With HSE06 hybrid DFT, we obtain for the (013) surface of DySI (space group Pmmn) (ending in I over Dy, I, S, S and Dy, from the bulk band edges) (remark: 4f levels left out) a VBM depth below vacuum of 6.98 eV.